Q: What does LDA give for the orthorhombic Ir-Rh-Al compound Ir2RhAl8(001) surface (Immm, No. 71) (11.4 Å film)?
A: The calculated Eg is 0.00 eV.